DFT results

- YScAl₂N₄ in #123: rVV10 volume per atom 11.4 Å³/atom